Simulation summary

crystal, symmetry, method, shear modulus (VRH average) [GPa], isotropic Young's modulus in the Voigt–Reuss–Hill (VRH) scheme [GPa], c11 [GPa], c12 [GPa], c13 [GPa], c33 [GPa]
Na₂AlH₅, No. 123, PET-OMAD-S (machine-learned potential), 8.50, 22.72, 47.88, 1.08, 8.78, 87.91
BaRu₂SiP, No. 107, PET-OMAD-S (machine-learned potential), 56.86, 137.5, 199.3, 82.77, 41.23, 77.57